Calculated properties

When MnY2Se4 (Fd-3m) is calculated with r²SCAN+rVV10, the m*_DOS (electrons) is 0.45 m_0, the conduction band effective density of states N_c at 300 K is 7.7e+18 cm^-3, the gap to the next-higher conduction band in the same spin channel is 0.37 eV, the valence-band hole effective mass is 0.96 m_0, the effective hole mass for density of states calculations is 1.4 m_0 and the valence band effective density of states N_v at 300 K is 4.3e+19 cm^-3.

We ran r²SCAN+U on V6BaO11 (Cmcm) and found that its m*_DOS (electrons) is 5.9 m_0, its conduction band effective density of states N_c at 300 K is 3.6e+20 cm^-3, its gap to the next-higher conduction band in the same spin channel is 0.00 eV, its ΔE from CBM to opposite-spin CBM is 0.75 eV, its valence-band hole effective mass is 4.4 m_0 and its effective hole mass for density of states calculations is 3.3 m_0.

When Zr3Cs4Se14 (C2/c) is calculated with r²SCAN+rVV10, the m*_DOS (electrons) is 5.4 m_0, the conduction band effective density of states N_c at 300 K is 3.1e+20 cm^-3, the ΔE to next CB is 0.08 eV, the valence-band hole effective mass is 1.6 m_0, the effective hole mass for density of states calculations is 1.9 m_0 and the valence band effective density of states N_v at 300 K is 6.7e+19 cm^-3.

When Ba5Sb2O10 (Cmc21) is calculated with r2SCAN meta-GGA, the m*_DOS (electrons) is 0.46 m_0, the conduction band effective density of states N_c at 300 K is 7.7e+18 cm^-3, the ΔE to next CB is 0.31 eV, the valence-band hole effective mass is 31 m_0, the effective hole mass for density of states calculations is 17 m_0 and the valence band effective density of states N_v at 300 K is 1.8e+21 cm^-3.

When ordered Rb1.5Li0.5PuO3 (C2/m) is calculated with r2SCAN meta-GGA, the m*_DOS (electrons) is 13 m_0, the conduction band effective density of states N_c at 300 K is 1.1e+21 cm^-3, the gap to the next-higher conduction band in the same spin channel is 0.07 eV, the ΔE from CBM to opposite-spin CBM is 1.15 eV, the valence-band hole effective mass is 2.5 m_0 and the effective hole mass for density of states calculations is 2.4 m_0.

When VTl2Cl5 (P4/mmm) is calculated with r²SCAN+U+rVV10, the m*_DOS (electrons) is 7.3 m_0, the conduction band effective density of states N_c at 300 K is 4.9e+20 cm^-3, the gap to the next-higher conduction band in the same spin channel is 1.11 eV, the valence-band hole effective mass is 5.8 m_0, the effective hole mass for density of states calculations is 8.2 m_0 and the valence band effective density of states N_v at 300 K is 5.8e+20 cm^-3.

When Mo4Pr2O15 (P-1) is calculated with r2SCAN meta-GGA, the m*_DOS (electrons) is 14 m_0, the conduction band effective density of states N_c at 300 K is 1.3e+21 cm^-3, the ΔE to next CB is 0.23 eV, the valence-band hole effective mass is 15 m_0, the effective hole mass for density of states calculations is 11 m_0 and the valence band effective density of states N_v at 300 K is 9.4e+20 cm^-3.

We ran r²SCAN+rVV10 on NiLaBaS3 (Cmcm) and found that its m*_DOS (electrons) is 2.8 m_0, its conduction band effective density of states N_c at 300 K is 1.2e+20 cm^-3, its gap to the next-higher conduction band in the same spin channel is 0.04 eV, its valence-band hole effective mass is 2.4 m_0, its effective hole mass for density of states calculations is 2.5 m_0 and its valence band effective density of states N_v at 300 K is 1e+20 cm^-3.

We ran r2SCAN meta-GGA on Pr2NCl3 (Ibam) and found that its m*_DOS (electrons) is 2.5 m_0, its conduction band effective density of states N_c at 300 K is 1e+20 cm^-3, its ΔE to next CB is 0.00 eV, its valence-band hole effective mass is 3.2 m_0, its effective hole mass for density of states calculations is 7.6 m_0 and its valence band effective density of states N_v at 300 K is 5.2e+20 cm^-3.

When Nb4Na2O11 (R-3c) is calculated with r2SCAN meta-GGA, the m*_DOS (electrons) is 6.5 m_0, the conduction band effective density of states N_c at 300 K is 4.1e+20 cm^-3, the ΔE to next CB is 0.00 eV, the valence-band hole effective mass is 2.7 m_0, the effective hole mass for density of states calculations is 4.5 m_0 and the valence band effective density of states N_v at 300 K is 2.4e+20 cm^-3.

We ran r²SCAN+rVV10 on C6H12N4O6 (P21/c) and found that its m*_DOS (electrons) is 7.3 m_0, its conduction band effective density of states N_c at 300 K is 4.9e+20 cm^-3, its ΔE to next CB is 0.00 eV, its valence-band hole effective mass is 14 m_0, its effective hole mass for density of states calculations is 14 m_0 and its valence band effective density of states N_v at 300 K is 1.3e+21 cm^-3.

When ThTm3Rb3Te8 (R-3m) is calculated with r²SCAN+rVV10, the m*_DOS (electrons) is 0.74 m_0, the conduction band effective density of states N_c at 300 K is 1.6e+19 cm^-3, the ΔE to next CB is 0.03 eV, the valence-band hole effective mass is 0.65 m_0, the effective hole mass for density of states calculations is 1.5 m_0 and the valence band effective density of states N_v at 300 K is 4.7e+19 cm^-3.

We ran r²SCAN+U on trigonal manganese pyroantimonate and found that its m*_DOS (electrons) is 0.19 m_0, its conduction band effective density of states N_c at 300 K is 2.1e+18 cm^-3, its gap to the next-higher conduction band in the same spin channel is 0.64 eV, its ΔE from CBM to opposite-spin CBM is 0.08 eV, its valence-band hole effective mass is 4.6 m_0 and its effective hole mass for density of states calculations is 4.5 m_0.

We ran r²SCAN+rVV10 on C2H3InO5 (I-42d) and found that its m*_DOS (electrons) is 3.4 m_0, its conduction band effective density of states N_c at 300 K is 1.6e+20 cm^-3, its ΔE to next CB is 0.00 eV, its valence-band hole effective mass is 3.6 m_0, its effective hole mass for density of states calculations is 5.6 m_0 and its valence band effective density of states N_v at 300 K is 3.3e+20 cm^-3.

We ran r2SCAN meta-GGA on eulytine-type bismuth germanate and found that its m*_DOS (electrons) is 7.7 m_0, its conduction band effective density of states N_c at 300 K is 5.4e+20 cm^-3, its ΔE to next CB is 0.00 eV, its valence-band hole effective mass is 3.2 m_0, its effective hole mass for density of states calculations is 4.1 m_0 and its valence band effective density of states N_v at 300 K is 2.1e+20 cm^-3.

When CaNa2Ge6O14 (C2) is calculated with r2SCAN meta-GGA, the m*_DOS (electrons) is 0.39 m_0, the conduction band effective density of states N_c at 300 K is 6.1e+18 cm^-3, the ΔE to next CB is 2.65 eV, the valence-band hole effective mass is 5.8 m_0, the effective hole mass for density of states calculations is 7.2 m_0 and the valence band effective density of states N_v at 300 K is 4.9e+20 cm^-3.